Calculated properties

When the etch step (*N)2(*NH)ZrF + HF(g) + H2O(g) → (*N)2ZrF2···*NH2 + H2O(g) (HF adding across the Zr-N back bond (to *NH), with H2O as the proton's relay; Zr in place of the reacting Si atom; the site also has a dative bond to *NH) on β-Si3N4(0001) with 6.0 NH2 and 6.0 NH per nm² (1.50 nm² cell) is calculated with HSE06-D3(BJ)//r2SCAN+rVV10, the calculated band gap of the thin slab before the reaction step, including surface states is 4.34 eV, the slab HOMO energy vs. vacuum before the reaction step is -5.15 eV, the lowest unoccupied orbital energy of the initial slab on the absolute vacuum scale is -0.80 eV, the calculated gap between the highest occupied and lowest unoccupied levels of the thin slab, surface states included, after the step and loss of any gaseous product is 4.49 eV, the highest occupied energy level of the slab relative to vacuum after the reaction step and removal of any gaseous product is -5.35 eV and the vacuum-aligned lowest unoccupied level of the product slab, free of gaseous products is -0.86 eV. We ran HSE06-D3(BJ)//r2SCAN+rVV10 on the etch step (*O)2SiF2 + HF(g) + HF(g) → (*O)SiF3 + *OH + HF(g) (HF breaking the Si-O back bond, with a second HF as the proton's relay) on α-quartz SiO₂(0001) surface with 9.7 F atoms/nm² (1.44 nm² supercell) (remark: one edge is a state of the slab's back) and found that its calculated band gap of the thin slab before the reaction step, including surface states is 7.75 eV, its slab HOMO energy vs. vacuum before the reaction step is -10.33 eV, its lowest unoccupied orbital energy of the initial slab on the absolute vacuum scale is -2.58 eV, its calculated gap between the highest occupied and lowest unoccupied levels of the thin slab, surface states included, after the step and loss of any gaseous product is 7.74 eV, its highest occupied energy level of the slab relative to vacuum after the reaction step and removal of any gaseous product is -10.37 eV and its vacuum-aligned lowest unoccupied level of the product slab, free of gaseous products is -2.63 eV. We ran HSE06-D3(BJ)//r2SCAN+rVV10 on the etch step F2(g) → F (on a further Si) + F (on a further Si and its neighbour Si), with the surface's Si-Si parted (the first reaction of F2 near the C-Si dimer bond of (*Si)2(*SiF)CF; C in place of the reacting Si atom) on Si(100)-(2×1), with one F on each dimer atom (1.18 nm² cell) (remark: its k-points omit Γ, so the gap may be too wide) and found that its calculated band gap of the thin slab before the reaction step, including surface states is 1.84 eV, its slab HOMO energy vs. vacuum before the reaction step is -7.14 eV, its lowest unoccupied orbital energy of the initial slab on the absolute vacuum scale is -5.30 eV, its calculated HOMO–LUMO gap of the thin slab at the transition state, including surface states is 1.45 eV and its calculated bandgap of the thin slab with surface states in the adsorbed-product configuration is 1.75 eV. We ran r2SCAN+rVV10 on the etch step *ZnF2 + HCl(g) → *ZnF2-Cl + H (on 1 F) (HCl splitting its H-Cl bond) on fluorinated wurtzite ZnO(0001), with 5.6 bridging F per nm² (1.08 nm² cell) (remark: the polar slab has an unscreened field) and found that its calculated band gap of the thin slab before the reaction step, including surface states is 1.59 eV. We ran r2SCAN+rVV10 on the etch step (*Ge)(*GeH)(*Si)Si(OH) + H2O(g) → (*Ge)(*GeH)Si(OH)2 + *SiH (H2O breaking the Si-Si back bond) on Si0.5Ge0.5(100)-(2×1), with one H on each dimer atom (at the Si that starts bonded to O at 1.66, Si at 2.36, Ge at 2.40 and Ge at 2.47 Å, whose 2.36 Å bond breaks, 1.22 nm² cell) (remark: its k-points omit Γ, so the gap may be too wide; one random arrangement of the alloy) and found that its calculated band gap of the thin slab before the reaction step, including surface states is 1.63 eV, its calculated HOMO–LUMO gap of the thin slab at the transition state, including surface states is 1.49 eV and its calculated bandgap of the thin slab with surface states in the adsorbed-product configuration is 1.75 eV. When the etch step (*Ge)3GeBr + HBr(g) → (*Ge)2GeBr2 + *GeH (HBr breaking the Ge-Ge back bond) on Ge(111), with one Br on each top Ge atom (1.25 nm² cell) is calculated with HSE06-D3(BJ)//r2SCAN+rVV10 (remark: its k-points omit Γ, so the gap may be too wide), the calculated band gap of the thin slab before the reaction step, including surface states is 1.68 eV, the slab HOMO energy vs. vacuum before the reaction step is -6.07 eV, the lowest unoccupied orbital energy of the initial slab on the absolute vacuum scale is -4.39 eV, the calculated HOMO–LUMO gap of the thin slab at the transition state, including surface states is 1.51 eV and the calculated bandgap of the thin slab with surface states in the adsorbed-product configuration is 1.52 eV. When the etch step HBr(g) → Br (on 1 Al) + H (on 1 N) (HBr splitting its H-Br bond, starting over Al and N) on bare AlN(10-10) (0.93 nm² cell) is calculated with HSE06-D3(BJ)//r2SCAN+rVV10, the calculated band gap of the thin slab before the reaction step, including surface states is 3.89 eV, the slab HOMO energy vs. vacuum before the reaction step is -6.34 eV, the lowest unoccupied orbital energy of the initial slab on the absolute vacuum scale is -2.45 eV and the calculated bandgap of the thin slab with surface states in the adsorbed-product configuration is 3.73 eV.